First-principles data

formula  symmetry  case  functional  remark  result
a-HfO$_2$ with OH coverage of 6.7 nm⁻²  -  surface Hf atom (bonded to 6 O, and to Cl of the adsorbate; 1.4 Å below the adsorbate-free surface's top heavy atom) beside reacted MoOCl4 (split into Cl3MoO (on O) and Cl (on Hf)), at a coverage of 0.84/nm²  r²SCAN ΔSCF on r²SCAN+rVV10 geometries  its lab check passed, but had no case like this; one small patch, and a learned potential made the glass; its calibration, in a metal, may not carry over; other products may be lower; less sure for a transition metal in a compound  Hf 4f7/2 core-electron binding energy (CEBE) from the adsorbate-free substrate's vacuum level on a scale anchored to one measured line 21.31 eV
Pt2Te3  R-3m  r2SCAN structure  r²SCAN + Boltzmann transport with a constant mean free path  not checked against measurements; without dispersion, so weakly bound layers or chains may lie too far apart  orbital contribution to the transverse MR ratio (3-axis avg., B·λ = 100 T·nm) 2.2 %; orbital contribution to the transverse MR ratio (3-axis avg., B·λ = 1000 T·nm) 71 %; longitudinal orbital magnetoresistance Δρ/ρ at Bℓ = 100 T nm, averaged over three axes 2.5 %; longitudinal orbital magnetoresistance Δρ/ρ at Bℓ = 1000 T nm, averaged over three axes 65 %
gas-phase dissociative electron attachment e⁻ + GaCl2(OMe) → GaCl2 + OCH3⁻  -  -  r²SCAN-D4//ωB97X-D3(BJ)  not checked against measurements  thermochemical threshold at 0 K 2.01 eV
amorphous InGaZnO$_4$ with 6.9×10¹⁴ OH/cm²  -  MoO2Cl2 adsorbed on a full inhibitor layer of aniline (bound by aniline + OH* → C6H6N* + H2O; 4.3 per nm²), less one molecule per cell,, cell footprint 1.16 nm²  transition-state theory on HSE06-D3(BJ)//r²SCAN+rVV10  not checked against measurements; one patch of a glass that a learned potential made; the slab has a lower form; with estimated vibrations  Arrhenius activation energy of molecular desorption at 400 °C 1.08 eV; log10 of the first-order rate constant for molecular desorption in s⁻¹ at 250 °C 6.5; log10 of the first-order rate constant for molecular desorption in s⁻¹ at 400 °C 8.9; log10 of the first-order rate constant for molecular desorption in s⁻¹ at 550 °C 10.3
bare Pt(111)  -  etch step NF3(g) → F (on 1 Pt) + NF2 (on 1 Pt) (NF3 breaking its N-F bond), 1.07 nm² cell  transition-state theory on RPBE//r²SCAN+rVV10  not checked against measurements; its electronic state is in doubt  log10 of the pseudo-first-order rate constant in s⁻¹ per free site, from the gas at 1 Torr and 25 °C -12.7; log10 of the pseudo-first-order rate constant in s⁻¹ per free site, from the gas at 1 Torr and 250 °C -6.4; log10 of the pseudo-first-order rate constant in s⁻¹ per free site, from the gas at 1 Torr and 600 °C -2.9
hexagonal tantalum mononitride  P-6m2, #187  WC-type phase, hydrostatically compressed to 4 GPa, then stretched along [2-1-10], other stresses kept at their preload values, stress and strain measured from the preloaded state  DFT-r2SCAN  -  interatomic distance of the most elongated Ta-N neighbor pair at 12.5% strain in tension 2.314 Å; interatomic distance of the most elongated Ta-N neighbor pair at 15% strain in tension 2.334 Å; interatomic distance of the most elongated Ta-N neighbor pair at 17.5% strain in tension 2.354 Å; interatomic distance of the most elongated Ta-N neighbor pair at 20% strain in tension 2.374 Å; interatomic distance of the most elongated Ta-N neighbor pair at 22.5% strain in tension 2.392 Å; interatomic distance of the most elongated Ta-N neighbor pair at 25% strain in tension 2.408 Å
clean W(110)  -  reaction Ru(EtCp)2 → Ru(EtCp)* + EtCp* (Ru(EtCp)2 = bis(ethylcyclopentadienyl)ruthenium) at a full inhibitor layer of pyridine (bound by pyridine → C5H4N* + ½ H2; 4.7 per nm²), less one molecule per cell,, cell footprint 1.48 nm²  rev-vdW-DF2//r²SCAN+rVV10  not checked against measurements; a product has no bond to the surface, and might desorb; the inhibitors move aside, over an unknown barrier  ΔE$_{rxn}$ (separated reactants → adsorbed products) -0.18 eV
gas-phase reaction SiMe3(acac) → SiMe2(acac) + Me  -  acac: acetylacetonato  PBE0-D3(BJ)  -  bond dissociation enthalpy at 298 K 171.2 kJ mol⁻¹; ΔS of reaction at T = 298 K and p = 1 bar 136 J/(mol K)
unsupported 5-cation-layer (111) slab cleaved from ferroelectric o-Hf$_{0.5}$Zr$_{0.5}$O$_2$ (Pca21)  -  polar axis c, Hf and Zr in alternate planes, at +3% biaxial strain, with 1 × (OH⁻ added on the positive face and H⁺ added on the negative face) per 48 Å² cell  r²SCAN+rVV10  not checked against measurements; sensitive to the arrangement of H  E$_{vac}$(P+ face) − E$_{vac}$(P− face) 0.93 eV; change in ionization potential relative to the bare film (from the bulk VBM, averaged over both surfaces) -0.44 eV
F on O's site in amorphous In-Zn oxide (In:Zn = 5:1)  -  at an O site originally bonded to Zn at 1.90 Å, In at 2.09 Å, In at 2.22 Å  HSE06 (relaxed in HSE06)  a learned potential made the glass; not checked against measurements; one site in one model  energy of the oxygen vacancy filling reaction with half a molecule of F$_2$ (defect charge 0 unfilled and +1 filled, Fermi level at the conduction band minimum, negative if favoured) -6.40 eV; energy of the oxygen vacancy filling reaction with half a molecule of F$_2$ (defect charge +2 unfilled and +1 filled, Fermi level at the conduction band minimum, negative if favoured) -3.49 eV
interstitial Na in a-Si:H with 10 at.% H  -  charge state +1, averaged over cells  DD-PBE0 on r²SCAN geometries  not checked against measurements; a learned potential made the glass; a saddle is unconfirmed  barrier for 10 Å migration out of its deepest site 1.85 eV
graphite(0001)  -  one impact of a neutral 14 eV Ar atom, incident at 60° from the normal, on a line that passes 1.80 Å from C at the top and 0.95 Å from C at the top, slab at 0 K, depths below the host's highest atom, negative above it  r²SCAN molecular dynamics  one trajectory, not a mean  E$_{kin}$,slab(t = 1.3 fs) 0.00 eV; E$_{kin}$,slab(t = 9.2 fs) 0.00 eV; E$_{kin}$,slab(t = 17.1 fs) 0.01 eV; E$_{kin}$,slab(t = 25.1 fs) 0.04 eV; E$_{kin}$,slab(t = 33.4 fs) 0.23 eV; E$_{kin}$,slab(t = 42 fs) 0.60 eV